{"compound": "2H-niobium disulfide", "system": "neutral vacancy on the S sublattice, S-rich chemical potentials", "method": "r2SCAN+rVV10", "unrelaxed formation energy [eV]": 3.25}